First-principles data

r2SCAN+rVV10 run on Be2H3BO5 (P1, no. 1), 2D form, 1L finished: calculated lowest direct bandgap = 4.107 eV
HSE06 run on (001)-oriented barium tungstate surface (P21/m, no. 11), thickness t = 14.6 Å finished: calculated lowest direct bandgap = 4.097 eV
r2SCAN+SOC run on (100)-oriented Pb2HgS3 surface (C2/m, no. 12), thickness t = 18.0 Å finished: calculated lowest direct bandgap = 0.945 eV
HLE17 run on PtN2 (Pa-3), (001) surface, 7.2 Å film (remark: doubtful: the gap is so narrow that the bands may be crossed or inverted) finished: calculated lowest direct bandgap = 0.131 eV
sX-LDA run on (100)-oriented Li2AgAsS4 surface (I-42m, no. 121), thickness t = 5.5 Å finished: calculated lowest direct bandgap = 2.793 eV
HSE06 run on (010)-oriented Rb2CdSbH surface (P21/m, no. 11), thickness t = 9.4 Å finished: calculated lowest direct bandgap = 1.610 eV
optPBE-vdW run on Ba2Sn3O8 (C2/m), (110) surface, 11.4 Å film finished: calculated lowest direct bandgap = 2.147 eV
vdW-DF3-opt1 run on hexagonal YH3O3 (P63/m), (0001) surface, 3.5 Å film finished: calculated lowest direct bandgap = 4.369 eV
GAM run on Ba4GeBr4 (C2/m) finished: calculated lowest direct bandgap = 0.374 eV
HISS run on scheelite SrWO4 (I41/a), (101) surface, 14.8 Å film finished: calculated lowest direct bandgap = 6.866 eV
HSE12s run on (001)-oriented Li4SeO5 surface (C2/c, no. 15), thickness t = 3.9 Å finished: calculated lowest direct bandgap = 5.315 eV
GW (G₀W₀@PBEsol) run on GeBi2S2Te2 (R3m, no. 160) finished: calculated lowest direct bandgap = 1.016 eV
r2SCAN-L run on (001)-oriented potassium tetrachloroaurate surface (P21/c, no. 14), thickness t = 18.1 Å finished: calculated lowest direct bandgap = 1.527 eV
HSE06 run on SnInS2Br (P21/m, no. 11), 2D form, 1L finished: calculated lowest direct bandgap = 2.662 eV
HSE06 run on Ga3AlBAs5 (Imm2), (100) surface, 7.7 Å film finished: calculated lowest direct bandgap = 1.415 eV
HSE06 run on MgCu2Se2 (R-3m, no. 166) finished: calculated lowest direct bandgap = 1.332 eV